{"formula": "HfO6Ti2", "sg": "C2", "xc": "SevenNet-l3i5 (machine-learned potential)", "formation energy referenced to the C2/m phases of HfO2 and TiO2 [meV per atom]": 11.43}